Simulation summary

PBEsol predicts that NaAlSe$_2$ (space group No. 12) (remark: doubtful) has a hole effective mass (harmonic mean over directions) of 0.550 m_e. r²SCAN+rVV10 gives IrCo$_2$Ga (space group No. 216) a D(E) averaged from about 0.2 eV below to about 0.2 eV above E$_F$ of 0.820 states/eV per atom, an average Fermi velocity of 2.909 10⁵ m/s, a spin polarization near the Fermi level of -60.84 % and a highest spin magnetic moment among all atomic sites of 2.013 Bohr magnetons. rev-vdW-DF2 gives Ag substituting for Au in Nb3Au2 (space group I4/mmm) (1 in 10) a D(E) averaged from about 0.4 eV below to about 0.4 eV above E$_F$ of 0.668 states/eV per atom. LDA predicts that the (100) surface plane of LiO$_3$ (lithium ozonide) (space group No. 44) (film thickness 8.2 Å) (remark: doubtful: it includes the strain energy of another functional's geometry) has a surface energy per unit area of 0.4 J/m2. r²SCAN+D3(BJ)-ATM gives In substituting for Cd in Cd2HgS2Te (space group I-4m2) (1 in 10) a calculated largest spacing between adjacent energy levels near the Fermi level of 0.478 eV and a calculated occupied-unoccupied gap of 0.000 eV. BEEF-vdW predicts that a (001) film of ScPdIn2 (about 11 Å thick (on the ordered crystal's own axes), with Mg for the outermost In) has a work function Φ of 3.6 eV. vdW-DF predicts that the (110) surface plane of La$_2$CoPtGe$_4$ (space group No. 38) (film thickness 6.1 Å) (remark: doubtful: it includes the strain energy of another functional's geometry) has a surface energy per unit area of 1.1 J/m2. HISS predicts that Zr$_2$TaSnSe$_8$ (space group No. 6) has a calculated band gap E$_g$ of 0.0 eV.